Computed values

r2SCAN+D3(BJ)+SOC gives Mo_Sb in trigonal PtSbSe [P3m1] (1 in 9) (remark: doubtful: it includes the strain energy of another functional's geometry) a substitution energy of 1.51 eV.
PBEsol predicts that Pt_Fe⁰ in triclinic Fe4Pt4Ni5 [P-1] (26-atom cell, from the pure elements) (remark: doubtful: it relaxed to a cell whose proportions differ from the given one's by over 8%) has a defect formation energy of 0.14 eV.
HSE06 gives S_O (site 1 of 2) in orthorhombic CaCu2O4 [Pmna] (12.5% S) a lattice constant a of 5.375 Å, a lattice constant b of 4.693 Å, a lattice constant c of 7.736 Å, a mean distance from the doped site to its 2 nearest neighbours of 2.088 Å and a change in volume per atom of 13.30 %.
MACE-MPA-0 (machine-learned potential) gives Hf substituting for Sn (6-fold site) in Sn3O4 [P21/c] (1 in 12) (remark: doubtful: it includes the strain energy of another functional's geometry) a substitution energy of -5.46 eV.
r2SCAN gives W_Ge⁰ in monoclinic ordered W0.75Mo0.25Ge0.5Si1.5 [C2/m] (36-atom cell) a mean outward shift of the defect site's first shell of neighbours of -0.002 Å and a largest shift of a host atom of 0.059 Å.
r2SCAN+rVV10 predicts that V_Cr⁰ in tetragonal CrPd2Au [P4/mmm] (32-atom cell) has a density of states within about 0.4 eV of the Fermi level of 0.889 states/eV per atom, a spin polarisation near the Fermi level of 49.02 %, a net spin moment of the cell of 24.91 μB and a largest spin moment on one atom of 3.640 μB.
HSE06 gives W substituting for Nb in NbB3 [C2/c] (25% W) a density of states within about 0.4 eV of the Fermi level of 0.212 states/eV per atom.
r2SCAN gives the (010) surface of Mo2C [Pnnm] (5.2 Å film) a surface energy of 3.12 J/m².
PBEsol+DMFT gives Ag substituting for Ir (6-fold site) in Mn4Ir7Ge6 [Im-3m] (1 in 14) (remark: not the ground state) a largest lasting moment of a d shell in the paramagnet of 3.874 μB and a largest instantaneous moment of a d shell of 3.980 μB.
r2SCAN gives Mg2SeS [P4/mmm] (remark: doubtful: it includes the strain energy of another functional's geometry) an energy of mixing from MgSe and MgS in the Fm-3m structure of 21.74 meV/atom.
r2SCAN gives P_Se (site 2 of 2) in a sheet of ordered MoS0.5SeTe0.5 (1 in 12) (remark: doubtful) an electron affinity of 4.65 eV.
PBEsol gives Si_B in tetragonal In2Ga2BAs5 [I-4m2] (1 in 5) (remark: doubtful) a substitution energy of -1.54 eV.
MACE-MPA-0 (machine-learned potential) gives the (100) face of tetragonal TmFe2Si2 [I4/mmm] (3.9 Å film) a surface energy of 1.98 J/m².
HISS predicts that the (11-20) face of hexagonal NaGaSi [P63/mmc] (8.2 Å film) has a computed band gap of 0.83 eV.
PBEsol gives Mn_Ti in tetragonal MgTi2O4 [I41/amd] (1 in 8) (remark: doubtful) a substitution energy of 2.89 eV.
PBEsol gives V_Hf⁰ in tetragonal HfIr4Al3 [P4/mmm] (32-atom cell, from the pure elements) a defect formation energy of 3.75 eV.
SCAN+rVV10 predicts that cubic CrRh3 [Pm-3m] has a net moment of 0.40 μB per atom.
PBEsol gives monoclinic Zn4In2AsPN8 [Pm] (remark: doubtful) a hole mass (harmonic mean over directions) of 1.010 m_e.
r2SCAN gives Pd_Al⁰ (13-fold site) in rhombohedral LaRuPd2Al4 [R-3m] (32-atom cell) a density of states within about 0.4 eV of the Fermi level of 0.401 states/eV per atom.
rev-vdW-DF2 predicts that the (101) surface of Nb5WMo4 [P4/mmm] (9.4 Å film) has a density of states within about 0.2 eV of the Fermi level of 0.939 states/eV per atom.
HSE06 predicts that monoclinic ordered Al2Te2.5S0.5 [Cm] has a volume of 32.9 Å³ per atom.
PBEsol gives the (110) surface of RuCo2Al [Fm-3m] (6.1 Å film) a work function of 4.94 eV.
HSE06 predicts that B_i⁰ in monoclinic Ti3VC2N2 [Cm] (32-atom cell) has a density of states within about 0.4 eV of the Fermi level of 0.277 states/eV per atom.
LDA predicts that orthorhombic BeMgGe2N4 [Ama2] (remark: doubtful: it includes the strain energy of another functional's geometry) has an energy of formation of -0.75 eV per atom.